{"formula": "a parallel bilayer of WS2 in AbA BcB stacking", "case": "at +2% biaxial strain, sites lettered from the bottom, anions in capitals", "xc": "LDA", "remark": "not checked against measurements", "VBM energy with the top-side vacuum level set to zero [eV]": -5.391, "CBM energy referenced to the top-surface vacuum level [eV]": -4.434}